At the r2SCAN+rVV10 level, one Y atom on free-standing monolayer 1T-SnS2 with two S vacancies, one in each face and as close as they can be (at its deepest site) (remark: the spin state depends on the k-mesh) shows a Hirshfeld moment of Y of 0.03 μB and a net spin moment of 1 μB.